Crystal & System & Functional & Remark & Result \\
\hline
amorphous indium gallium zinc oxide with an atomic ratio of In:Ga:Zn = 2:1:3 & Zn atom (bonded to 4 O; 2.45 Å from the defect) at interstitial H (charge -1; as a hydroxyl; nearest metals Zn at 2.4 Å, Zn at 2.5 Å, Ga at 2.5 Å, In at 2.8 Å and Ga at 3.0 Å) & r2SCAN & not checked against measurements; a learned potential made the glass; metals trap two of the electrons, and in HSE06 such forms are almost never as stable as charge +1; includes a lasting rearrangement of the glass; without the cell's charged background, about 0.2 eV higher per unit of positive charge; with the core hole its sign may differ & Zn 1s XPS binding energy shift (initial-state approximation) referenced to the mean of all Zn sites in the defect-free film 0.23 eV; Zn 1s BE shift (initial state only, same atom, defective minus pristine) -0.08 eV \\
antiferrodistortive SrTiO3 & (Al_Ti–F_O) defect complex, charge +1, spin 1/2, on the O site with 4 Sr and 2 Ti at a mean 2.49 Å, about C1 symmetry, nucleus: O with 2 Ti at 1.94 to 1.99 Å and 3 Sr at 2.62 to 2.83 Å, 2.83 Å from the atom with the most spin & DD-PBE0 on HSE06 geometries & some of the distortion may be the host's own & ¹⁷O Fermi contact term -5.54 MHz; electron–nuclear dipolar coupling constant T for ¹⁷O (A∥ = A_iso + 2T) -6.06 MHz; ¹⁷O NQCC -1.26 MHz; site spin magnetisation (Voronoi-cell integration) 0.036 electrons \\
O vacancy near the interface of SiO2 on a Si0.75Ge0.25(110) layer strained to the Si lattice & 2-coordinated site (all Si) in amorphous SiO2, 0.3 Å away from interface 1 & HISS & one site in one model; one charge is only metastable; includes a wider rearrangement of the stack; the same calculation in HSE06 missed its lab check & defect transition level (0/-1) above EV of Si0.75Ge0.25 2.86 eV; defect transition level (0/-2) above EV of Si0.75Ge0.25 2.08 eV; defect transition level (-1/-2) above EV of Si0.75Ge0.25 1.31 eV \\
amorphous indium gallium zinc oxide with an atomic ratio of In:Ga:Zn = 2:3:1 & Zn atom (bonded to 4 O; 2.68 Å from the defect) at an O vacancy (charge 0; the missing O was bonded to 2 Ga and 1 Zn; nearest metals Ga at 1.6 Å, Ga at 1.7 Å, Zn at 2.7 Å, Ga at 3.4 Å and Zn at 3.5 Å) & r2SCAN & such values missed their lab check; a learned potential made the glass; the sign means little, as η is near 1 & ⁶⁷Zn quadrupolar coupling constant C_Q 21.8 MHz; quadrupole asymmetry parameter η 0.97 \\
near-interface V_O–H defect in the m-HfO2(001)/a-SiO2 stack & d_int = 0.6 Å (in a-SiO2, from interface #1) & r2SCAN & one site in one model; the passivant doesn't stay bonded at the defect; a nearby site is lower; a lower state of another sort isn't counted; includes a wider rearrangement of the stack; the same calculation in HSE06 missed its lab check & trap level Et(+3/+1) above EV of monoclinic HfO2 2.18 eV \\
non-crystalline Ga2O3 & Ga atom (bonded to 5 O; 3.79 Å from the defect) at an O vacancy holding one H (charge +1; as H on metal; the missing O was bonded to 3 Ga; nearest metals Ga at 1.8 Å, Ga at 2.2 Å, Ga at 2.3 Å, Ga at 3.1 Å and Ga at 3.6 Å) & r2SCAN & such values missed their lab check; a learned potential made the glass & ⁷¹Ga quadrupole coupling C_Q (eQV_zz/h) 11.7 MHz; quadrupole asymmetry parameter η 0.57 \\
AlN(10-10) surface with one OH on every surface Al atom and one H on every surface N atom & etch step *Al + *NH2 + HCl(g) → *Al-Cl + NH3(g) (HCl turning NH2 into NH3; once the site has reacted with 1 HCl), 0.93 nm² surface cell & RPBE//r2SCAN+rVV10 & not checked against measurements; includes the relief of any strain from the step before; other bonds change too; the surface is metastable, as it has a lower form & energy of the separated products relative to the separated reactants 0.03 eV; reaction energy before product desorption (relative to isolated reactants) 0.18 eV \\
Ga-Zn-O in the amorphous phase (Ga:Zn at. ratio 1:2) & Ga atom (bonded to 4 O; 3.18 Å from the defect) at an O vacancy (charge +2; the missing O was bonded to 3 Zn; nearest metals Zn at 2.1 Å, Zn at 2.7 Å, Zn at 2.7 Å, Ga at 3.2 Å and Zn at 3.3 Å) & r2SCAN & such values missed their lab check; a learned potential made the glass; includes a lasting rearrangement of the glass & ⁷¹Ga quadrupole coupling C_Q (eQV_zz/h) -13.4 MHz; quadrupole asymmetry parameter η 0.88 \\
zero-bias junction of FE ZrO2(001) (Pca2_1) with Ti-terminated TiN(111) on both sides & 8 cation planes thick, rock-salt TiN strained to fit the film, abrupt single-domain model, polarization counted from cubic fluorite, with 1/2 N added for each outermost cation at its top interface, polarized toward the top interface & r2SCAN+rVV10 & not checked against measurements & Pz(film center)/Pz(bulk) 90 % \\
Y substituting for Ru in amorphous Ru70Ta30 & site average & r2SCAN & not checked against measurements; a learned potential made the glass; some hops differ from the host atom's; only 1 site gave a value; sites were chosen for an easy hop of the host's atom & energy gained on bringing a Ru vacancy from far away to a neighbouring site 2.12 eV \\
the reaction MoO2Cl2* → MoO2Cl* + Cl* on Mo(321) precovered with 7.2 CO per nm² & 1.11 nm² cell & harmonic transition-state theory on optB88-vdW//rev-vdW-DF2 & the same calculation in rev-vdW-DF2 missed its lab check on clean surfaces' barriers; the layer rearranges into a higher form than its reference, and a lower one may exist; it may split as it lands; the barrier may be too high, as the path starts above the reactants' lowest state; the surface itself rearranges; may be too fast, as any rise to the separated fragments isn't counted & log10 k_fwd (s⁻¹) at 200 °C 5.3; log10 k_fwd (s⁻¹) at 300 °C 6.6; log10 k_fwd (s⁻¹) at 400 °C 7.6 \\
cation-codoped polar orthorhombic HfO2 containing La (3.12% of cation sites) and P (3.12% of cation sites) & fully relaxed, single Hf30LaPO64 SQS & LDA & not checked against measurements & average high-frequency dielectric constant ε∞ 5.09 \\
loss of one H atom from adsorbed CH3OH to the Ru(0001) surface, leaving CH2OH* and H*, at a C2H5 precoverage of 5.9 per nm² & surface cell area 1.02 nm² & r2SCAN+rVV10//rev-vdW-DF2 & not checked against measurements & surface reaction energy ΔE, each adsorbate in its own cell 0.09 eV \\
In-Ga-O in the amorphous phase (In:Ga at. ratio 2:1) & In atom (bonded to 6 O; 3.02 Å from the defect) at interstitial H (charge -1; as H on metal; nearest metals In at 1.8 Å, In at 1.9 Å, In at 2.9 Å, In at 3.0 Å and Ga at 3.7 Å) & r2SCAN & not checked against measurements; a learned potential made the glass; usually not the lowest form at this charge; without the cell's charged background, about 0.2 eV higher per unit of positive charge; with the core hole its sign may differ & In 1s XPS binding energy shift (initial-state approximation) referenced to the mean of all In sites in the defect-free film -0.68 eV; In 1s BE shift (initial state only, same atom, defective minus pristine) -0.17 eV \\
aqueous-phase reaction of HF and H3O⁺ with the Si cluster model SiH(SiH3)(OH)-SiH3 that breaks the Si–Si bond & microsolvated by 3 additional H2O, c(preassociated etchant) = 1 mol/L, associative path & PBE0-D3(BJ)/SMD//B3LYP-D4 & this method missed its lab check; the change with temperature is unreliable & lg(k/s⁻¹) per bond from Eyring theory at 80 °C and c(preassociated etchant) = 1 mol/L -5.1 \\
4H-SiC & (C_Si–F_C) defect complex, Si_h–C_k site pair, total magnetization 0 μ_B (q = +1) and 1 μ_B (q = 0) & HISS & may be a broken-symmetry spin state; other motions may carry the capture; the carrier changes its orbital on the way; one vibration describes it poorly; such barriers missed their lab check, and real ones can be far lower & nonradiative electron capture barrier in the Marcus approximation, charge state +1 before capture 0.06 eV \\